Simulation summary

Pb2Hg4Se3S3 (P1), +1% equibiaxial strain in (001) by GGA-PBEsol (remark: without LO-TO splitting) → top zone-centre optical mode 269 1/cm
RbCsPdC2 (P3m1) by TASK (remark: doubtful) → harmonic mean of the directional hole effective masses 0.770 m0
AgIn3As2Te2 (P-4m2) by r²SCAN → a 4.414 Å, unit-cell edge length c 12.80 Å, theoretical density 5.706 g/cm^3, ⟨d_NN⟩ 2.705 Å
Ba3OS2 (P-3m1) by SevenNet-0 (machine-learned potential) → volume 29.2 Å^3/atom
NbRuPtPd (Pmmm) by GGA-PBEsol → compression modulus 273 GPa
Fr2PBr5 (I4mm) by PET-MAD-S 1.6 (machine-learned potential) → formation enthalpy -1.32 eV atom⁻¹
TaWCN (Pmm2) by PET-OMat-S (machine-learned potential) → volume 10.8 Å^3/atom
BaLa3 (P4/mmm) by PET-MAD-S 1.6 (machine-learned potential) → lowest optical phonon frequency at Γ (imaginary shown as negative) 37.73 1/cm